Computed values

- zinc-blende CdTe [F-43m], ε_biax = -1.5% in the (001) plane: r²SCAN calculated E_gap 1.15 eV [experimental value: unstrained CdTe (zincblende, F-43m): band gap 1.49 eV (298 K, direct)]